First-principles data

compound & symmetry & method & theoretical Eg^dir [eV] & theoretical fundamental gap including spin–orbit effects [eV] \\
\hline
(N2H5)(N5) & P21/c & HSE06 hybrid DFT & 6.79 & 6.74 \\